DFT results

When tetragonal Zn₃InN₃ (zinc indium nitride) (space group P4̄m2) is calculated with r²SCAN, the density is 6.54 g/cm³, the energy above competing phases is 7 meV/atom, the cohesive energy is 3.07 eV/atom and the states at Fermi level is 0.00 per eV per atom. We ran HSE06 on rhombohedral ScBe₄C₂N (space group R3m) and found that its computed band gap is 0.77 eV. When hexagonal Mn₂As₂Se₅ (space group P6₃/mmc) is calculated with r²SCAN+rVV10, the density is 5.59 g/cm³ and the cohesive energy is 3.41 eV/atom. When tetragonal NbO₂ (niobium oxide) (space group P4̄2₁m) (nonmagnetic calculation) is calculated with r²SCAN, the formation energy is -2.76 eV/atom. Experiment gives NbO2 (I41/a) a formation enthalpy of -796.2 kJ/mol, or -2.751 eV/atom (298 K).